First-principles data

PBEsol on r²SCAN+rVV10 geometries gives a shorted capacitor of polar (Pca21) ZrO2 (001) between Ru(0001) electrodes (8 cation planes thick, hcp Ru strained to fit the film, abrupt single-domain model, polarization counted from cubic fluorite) (remark: not checked against measurements; the electrode is strained by up to 5.5%) an out-of-plane electric field in the film (negative if it opposes the polarization) of 1.0 MV/cm.
RPBE on r²SCAN+rVV10 geometries predicts that a zero-bias junction of FE Hf0.5Zr0.5O2(001) (Pca2_1) with Ti-terminated TiN(111) on both sides (t = 8 cation layers, ordered alloy, B1 TiN strain-matched to the film, abrupt monodomain model, P = 0 for cubic fluorite, 1/2 excess N per outermost cation at the top interface, P pointing from bottom to top) (remark: not checked against measurements; a band edge is near the Fermi level in r2SCAN+rVV10, so carriers may spill into the film) has an out-of-plane electric field in the film (negative if it opposes the polarization) of -2.6 MV/cm.
TASK on r²SCAN+rVV10 geometries predicts that an MFM capacitor at V = 0 (film: Pca21 Hf0.5Zr0.5O2 (001), both electrodes: Ta (110)) (single-domain ordered-alloy slab with 8 cation planes, bcc tantalum strained to fit it, atomically abrupt interfaces, polarization measured from the cubic fluorite structure) (remark: not checked against measurements) has an out-of-plane electric field in the film (negative if it opposes the polarization) of 2.3 MV/cm.
LDA on r²SCAN+rVV10 geometries gives a wurtzite Al0.86Sc0.14N(0001) film sandwiched between two Cu(111) electrodes under short-circuit boundary conditions (thickness 8 cation planes, cation-ordered alloy (zigzag chains of the less abundant cation), fcc-Cu strained in plane to the ferroelectric, atomically sharp interfaces, monodomain) (remark: not checked against measurements) an out-of-plane electric field in the film (negative if it opposes the polarization) of -0.8 MV/cm.
PBEsol on r²SCAN+rVV10 geometries predicts that ferroelectric orthorhombic (Pca2_1) Hf0.5Zr0.5O2(001) sandwiched between short-circuited Si-terminated CoSi2(001) electrodes (8-cation-layer single-domain film, chemically ordered alloy, fluorite-type CoSi2 electrodes strained to match it, atomically abrupt interfaces, cubic fluorite as the polarization reference) (remark: not checked against measurements; the electrode is strained by up to 5.1%) has an out-of-plane electric field in the film (negative if it opposes the polarization) of -0.4 MV/cm.
r²SCAN+rVV10 predicts that a shorted capacitor of wurtzite AlN (0001) between V(110) electrodes (8 cation planes thick, bcc V strained to fit the film, abrupt single-domain model) (remark: not checked against measurements) has an out-of-plane electric field in the film (negative if it opposes the polarization) of 6.5 MV/cm.
r²SCAN+rVV10 predicts that a shorted capacitor of polar (Pca21) Hf0.5Zr0.5O2 (001) on W(110) and under Mo(110) (8 cation planes thick, ordered alloy, bcc W and bcc Mo strained to fit the film, abrupt single-domain model, polarization counted from cubic fluorite, polarized toward the top interface) (remark: not checked against measurements) has an out-of-plane electric field in the film (negative if it opposes the polarization) of -0.7 MV/cm.
r²SCAN+rVV10 predicts that a wurtzite Al0.67Sc0.33N(0001) film sandwiched between two Cu(111) electrodes under short-circuit boundary conditions (thickness 8 cation planes, cation-ordered alloy (zigzag chains of the less abundant cation), fcc-Cu strained in plane to the ferroelectric, atomically sharp interfaces, monodomain) (remark: not checked against measurements) has an out-of-plane electric field in the film (negative if it opposes the polarization) of -1.6 MV/cm.